{"formula": "monoclinic ZrO2", "sg": "P21/c", "case": "C on O's site next to Mg on Zr's site, charge +1, spin 1/2, on the O site with 3 Zr at a mean 2.09 Å, about C1 symmetry, nucleus: O with 1 C at 1.36 Å and 2 Zr at 2.11 to 2.43 Å, 1.36 Å from the atom with the most spin", "xc": "r2SCAN on HSE06 geometries", "remark": "this charge is never the stable one; in a test radical the isotropic part was over 25% off the all-electron value", "isotropic ¹⁷O hyperfine coupling a [MHz]": -33.5, "axial ¹⁷O hyperfine coupling b (A∥ = a + 2b) [MHz]": -17.4}
{"formula": "aqueous cleavage of the Si-H bond of SiH2(NH2)-H (a cluster model of hydrogen-rich nitride or polysilazane) by HF", "case": "extra explicit H2O: 3, etchant: 1 M, path: second alternative to the lowest found, mechanism: associative", "xc": "LC-ωPBE-D3(BJ)/SMD//B3LYP-D4", "remark": "this method missed its lab check", "Gibbs energy barrier at 25 °C (largest rise from the reactants or any minimum reached first) [kJ/mol]": 115.0}
{"formula": "Al7BN8", "sg": "Cm", "case": "calcium dopant on a boron site, ordered alloy, chemical potentials referenced to the elemental phases", "xc": "DFT-HSE06", "remark": "not checked against measurements", "formation energy with Fermi level in mid gap [eV]": -0.74, "most stable charge with Fermi level in mid gap [e]": -1, "formation energy with Fermi level at valence band top (charge +1) [eV]": 1.14, "formation energy with Fermi level at valence band top (charge 0) [eV]": 1.28, "formation energy with Fermi level at valence band top (charge -1) [eV]": 1.78}
{"formula": "Ta-doped Mo(111) (one substitutional dopant, site 0.7 Å below the surface)", "xc": "RPBE on rescaled rev-vdW-DF2 geometries", "remark": "the same calculation in rev-vdW-DF2 missed its lab check on pure metals", "substitution energy (Ta taken from solid Ta, Mo returned to solid Mo) [eV]": -0.16, "segregation energy (from the like site 5.2 Å deep, negative if this site is favored) [eV]": 0.20}
{"formula": "zinc-blende InP", "sg": "F-43m", "case": "Be on In's site next to P on In's site, charge -1", "xc": "DFT-r2SCAN", "Bader charge of P (one atom 1.1 Å from the defect's centre) [e]": -0.80, "Bader charge of P (one atom 2.0 Å from the defect's centre) [e]": 0.13, "Bader charge of P (mean over 2 atoms 3.0 Å from the defect's centre) [e]": -1.03, "Bader charge of P (mean over 2 atoms 3.1 Å from the defect's centre) [e]": -0.61, "Bader charge of In (mean over 2 atoms 3.4 Å from the defect's centre) [e]": 0.81, "Bader charge of In (mean over 2 atoms 3.5 Å from the defect's centre) [e]": 0.81}
{"formula": "initially bare 4H-SiC(11-20) after adsorption of 3.7 Cl per nm²", "case": "reaction Cl(g) → Cl(surface), lateral cell area of 1.07 nm²", "xc": "rev-vdW-DF2//r2SCAN+rVV10", "remark": "r2SCAN+rVV10 missed its lab check on metals", "mean reaction energy (from zero up to this coverage) [eV]": -3.57}
{"formula": "(111) face of bare aluminum", "case": "ordered monolayer of the carboxylic acid C8H8O2 (R-COOH → RCOO* + ½ H2, R = benzyl), coverage 4.84 molecules nm⁻², 2 per surface cell", "xc": "rev-vdW-DF2", "remark": "this kind of calculation missed its lab check; such tilts were far too large", "mean tilt of the tails from the surface normal [degrees]": 38.5}
{"formula": "As_Mo point defect in suspended monolayer 2H-MoS2", "xc": "DFT-HSE06", "remark": "not checked against measurements", "formation energy when neutral (from solid As and bcc Mo) [eV]": 6.15}
{"formula": "Cl-decorated dangling bond on an As atom bonded to two Ga and one In near the interface between Al2O3 and the In0.5Ga0.5As(110) substrate", "case": "depth 1.0 Å in In0.5Ga0.5As, interface 2 = lower (110) In0.5Ga0.5As face meeting Al2O3", "xc": "HISS", "remark": "one site in one model; shallow levels aren't counted; a lower structure may be missing; the passivant also bonds to other atoms; a nearby site is lower; a lower state of another sort isn't counted", "stable charge across the gap of In0.5Ga0.5As [e]": 0.00}
{"formula": "HfZrO4", "sg": "Pc", "case": "Mg on Hf's site next to W on Hf's site, polar orthorhombic phase, Hf and Zr in alternate (001) planes, charge +1, spin 1/2, about C1 symmetry", "xc": "DD-PBE0 on HSE06 geometries", "net spin on all the Hf atoms [electrons]": -0.01, "net spin on all the Mg atoms [electrons]": 0.00, "net spin on all the O atoms [electrons]": 1.03, "net spin on all the W atoms [electrons]": 0.00, "net spin on all the Zr atoms [electrons]": -0.02}
{"formula": "reaction of Cu(iPr-amd) with Cl in the gas phase to form Cu(CH3CH(CH3)NC(CH2)NCH(CH3)CH3) + HCl", "case": "iPr-amd: N,N'-diisopropylacetamidinate", "xc": "ωB97X-D3(BJ)", "C-H distance (reacting bond in the first reactant) [Å]": 1.10, "C-H Mayer bond order (reacting bond in the first reactant)": 0.94, "Hirshfeld charge on the Cu in the first reactant [e]": 0.36, "Hirshfeld charge on the C at the reaction site in the first reactant [e]": -0.11}
{"formula": "amorphous In-Ga-Zn oxide (In:Ga:Zn = 2:3:1)", "case": "O atom (bonded to 1 In, 1 Ga and 1 Zn; 4.00 Å from the defect) at interstitial H (charge +1; as a hydroxyl; nearest metals Ga at 2.4 Å, Ga at 2.6 Å, In at 2.7 Å, Ga at 2.8 Å and Ga at 3.0 Å)", "xc": "DFT-r2SCAN", "remark": "such values missed their lab check; a learned potential made the glass", "quadrupole coupling C_Q of ¹⁷O [MHz]": 4.38, "field-gradient asymmetry η": 0.11}
{"formula": "interstitial O near the interface of SiO2 on Si(111)", "case": "2.9 Å into the amorphous SiO2 from interface 1, bonded to 1 O + 1 Si at charge 0, bonded to 2 Si at charge -2", "xc": "HISS", "remark": "one site in one model; a metastable level in HSE06; the same calculation in HSE06 missed its lab check", "transition level above valence band of Si (0/-1) [eV]": 0.72}
{"formula": "amorphous Ga-Zn oxide (Ga:Zn = 5:1)", "case": "O atom (bonded to 2 Ga and 1 Zn; 3.53 Å from the defect) at an O vacancy holding one H (charge -1; as H on metal; the missing O was bonded to 2 Ga and 1 Zn; nearest metals Ga at 1.6 Å, Ga at 1.6 Å, Zn at 2.3 Å, Ga at 2.9 Å and Ga at 3.1 Å)", "xc": "DFT-r2SCAN", "remark": "such values missed their lab check; a learned potential made the glass; metals trap two of the electrons; the sign means little, as η is near 1", "quadrupole coupling C_Q of ¹⁷O [MHz]": 4.84, "field-gradient asymmetry η": 0.94}
{"formula": "(110) surface of rutile SnO2, bare before adsorption, with 6.2 H per square nanometre", "case": "reaction 1/2 H2(g) → H(surface), lateral cell area of 1.29 nm²", "xc": "rev-vdW-DF2//r2SCAN+rVV10", "remark": "not checked against measurements; a rebuilt layer, which a real surface needn't reach; electrons probably enter the slab's conduction band, so it's sensitive to the cell and method; sensitive to the slab's thickness", "mean reaction energy (from zero up to this coverage) [eV]": -0.81, "mean reaction energy (from 4.7 per nm² up to this coverage) [eV]": -0.54}
{"formula": "polar orthorhombic (Pca21) ZrO2 with N on 3.12% of the anion sites and Cl on 3.12% of the anion sites", "case": "stress-free, Zr32O60N2Cl2 cell, single domain, axis 1 the long one and 3 along the polarization as counted from fluorite", "xc": "DFT-r2SCAN", "remark": "not checked against measurements", "piezoelectric constant d33 [pm/V]": -1.7, "piezoelectric constant d31 [pm/V]": -4.5, "piezoelectric constant d32 [pm/V]": -3.5, "piezoelectric constant d15 [pm/V]": -4.7, "piezoelectric constant d24 [pm/V]": 7.9, "piezoelectric constant d33,f of a clamped film (along c) [pm/V]": -3.99}
{"formula": "Ag diffusion along the Σ3(112)[1-10] symmetric tilt GB in fcc Rh", "xc": "RPBE", "remark": "the same calculation in r2SCAN missed its lab check", "segregation energy from its most stable site in bulk Rh (negative if bound) [eV]": -0.35}
{"formula": "alpha-Al2O3", "sg": "R-3c", "case": "Y on Al's site next to a vacancy of O, net spin 1 μB at charge -1 and 0 μB at charge -2", "xc": "DFT-HSE06", "remark": "the spin is unsure; such values missed their lab check", "relaxation energy (charge -1, from the geometry of charge -2) [eV]": 1.21, "Huang Rhys factor (charge -1, from the geometry of charge -2)": 20, "effective phonon energy (charge -1, along the -1/-2 configuration coordinate) [meV]": 51, "relaxation energy (charge -2, from the geometry of charge -1) [eV]": 1.16, "Huang Rhys factor (charge -2, from the geometry of charge -1)": 19, "effective phonon energy (charge -2, along the -1/-2 configuration coordinate) [meV]": 51}
{"formula": "bilayer of GaSe-type GaInS2 (S-Ga-In-S from the bottom) on SnSe2 in AbC BaaB stacking", "case": "atomic planes listed from the bottom, A/B/C for anions, layers strained to share one in-plane unit cell", "xc": "r2SCAN+rVV10", "remark": "not checked against measurements", "energy relative to AbC AccA stacking [meV per unit cell]": 2.36, "interlayer spacing between the facing atomic planes [Å]": 3.162, "electrostatic potential step (vacuum above minus below) [mV]": -358.6, "interlayer shear mode of rigid layers [cm-1]": 14.3, "interlayer breathing mode of rigid layers [cm-1]": 25.9, "electron transfer from the lower layer to the upper [×10¹² cm⁻²]": 0.40}
{"formula": "gas-phase ligand exchange TiH(N(CH3)2)2Cl + SiH4 → TiH2(N(CH3)2)2 + SiH3Cl", "xc": "transition-state theory with Eckart tunneling on r2SCAN-D4//ωB97X-D3(BJ)", "remark": "not checked against measurements; a lower saddle may exist; one step's saddle wasn't found in DFT", "log10 of the rate constant in cm³ molecule⁻¹ s⁻¹ (100 °C, high-pressure limit)": -30.3, "log10 of the rate constant in cm³ molecule⁻¹ s⁻¹ (200 °C, high-pressure limit)": -26.8, "log10 of the rate constant in cm³ molecule⁻¹ s⁻¹ (300 °C, high-pressure limit)": -24.6, "log10 of the rate constant in cm³ molecule⁻¹ s⁻¹ (400 °C, high-pressure limit)": -23.0}
{"formula": "clean (111) surface of copper", "case": "F atom (bonded to P; one of 3 alike) of intact adsorbed PF3, surface coverage 1.14 nm⁻²", "xc": "r2SCAN on r2SCAN+rVV10 geometries", "Bader charge of F (ground state) [e]": -0.81, "Bader charge of F (with the core hole, counting its charge) [e]": -0.06, "adsorbate's gain of Bader electrons with the core hole (which overstates the charge transfer)": 0.60}
{"formula": "intermediate in the gas-phase ligand-exchange reaction Ti(CH3)2Cl2 + Al(CH3)3 → Ti(CH3)3Cl + Al(CH3)2Cl", "case": "spin singlet, original and newly formed bonds coexisting", "xc": "PW6B95-D3(BJ)//ωB97X-D3(BJ)", "remark": "not checked against measurements", "enthalpy at 298 K relative to the separated reactants [kJ/mol]": -41.3}
{"formula": "Ge(111) terminated with one Br per outermost Ge atom", "case": "etch step (*Ge)2GeBr2 + H2O(g) → (*Ge)GeBr2(OH) + *GeH (H2O breaking the Ge-Ge back bond; once the site has reacted with 1 Br2), lateral cell area of 1.25 nm²", "xc": "r2SCAN+rVV10", "remark": "an adsorbed atom starts beneath the surface; includes the strain of a crowded layer; other bonds change too; the saddle covers only a later part of the step", "Ge-O distance at the transition state (a bond that the reaction forms) [Å]": 1.85, "Ge-H distance at the transition state (a bond that the reaction forms) [Å]": 1.86, "O-H distance at the transition state (a bond that the reaction breaks) [Å]": 1.30, "Ge-Ge distance at the transition state (a bond that the reaction breaks) [Å]": 4.78, "lower bound on the transition state's imaginary frequency [cm-1]": 1201}
{"formula": "product complex of the gas-phase abstraction Pt(CH3)3Cp + O → Pt(CH2)(CH3)2Cp + OH", "case": "2S+1 = 3", "xc": "ωB97X-D3(BJ)", "entropy at 298 K and 1 bar relative to the separated reactants [J/(mol K)]": -113.1, "total Hirshfeld charge on the first reactant's atoms [e]": 0.20, "net spin population on the first reactant's atoms": 1.02}